DFT results

* Ba5In3Ga2Sn (P-6m2, hexagonal): r2SCAN 4s-projected electron count per Ga site in the occupied bands 1.4, DOS-weighted average of E − EF over occupied Ga 4s states -5.42 eV, 4p-projected electron count per Ga site in the occupied bands 2.7, DOS-weighted average of E − EF over occupied Ga 4p states -1.67 eV, 5s-projected electron count per Sn site in the occupied bands 1.7, DOS-weighted average of E − EF over occupied Sn 5s states -6.22 eV
* La2IrPd3As4 (P-4m2, tetragonal): r2SCAN 4d-projected electron count per Pd site in the occupied bands 9.1, DOS-weighted average of E − EF over occupied Pd 4d states -3.85 eV, 4s-projected electron count per As site in the occupied bands 1.6, DOS-weighted average of E − EF over occupied As 4s states -11.72 eV, 4p-projected electron count per As site in the occupied bands 3.5, DOS-weighted average of E − EF over occupied As 4p states -4.17 eV